Calculated properties

According to PBEsol on HSE06 geometries, a beryllium substitutional (Be_{C}) in cubic diamond (C) (charge state +1, total spin 3/2, approximate point group Td (-43m)) has a net unpaired spin on all beryllium atoms combined of 0.26 electrons and a net unpaired spin on all carbon atoms combined of 2.74 electrons. At the LDA level, polar orthorhombic (Pca21) Hf0.5Zr0.5O2 with Sc on 9.38% of the cation sites and V on 9.38% of the cation sites (stress-free, one quasi-random Hf13Zr13Sc3V3O64 cell, single domain, axis 1 the long one and 3 along the polarization as counted from fluorite) (remark: not checked against measurements; functionals disagree widely) shows an effective piezoelectric coefficient d33,f of a clamped film along c of -4.73 pm/V. According to HSE06 on r2SCAN geometries, Pmc21 MgZnO₂ doped with 2.6×10^21 cm^-3 Sn on Mg sites (12.5% substitution) (long-range-ordered alloy, regularly spaced neutral dopants, constrained to the pristine r2SCAN cell, no SO coupling) (remark: not checked against measurements; the host is distorted throughout the cell) has a mean energy of the Sn p level in the conduction band relative to the VBM of 6.22 eV, a bottom of the Sn p level in the conduction band (above the valence band edge) of 6.03 eV, a top of the Sn p-like level in the CB relative to the VBM of 6.44 eV, an occupation of the Sn p level in the conduction band of 0.0 % and a share on Sn of the Sn p level in the conduction band of 32 %. At the r2SCAN level, a chromium-for-silicon substitution (Cr_{Si}) in TiSi₂ (Cmcm) (most favorable crystallographically distinct site) shows a q_Bader(Cr) of 0.44 e, a magnetic moment on the Cr atom of 3.18 Bohr magnetons, an Ω_rel of 2.8 Å³, a shortest Cr-Si interatomic distance of 2.50 Å and a shortest Cr-Ti interatomic distance of 2.71 Å.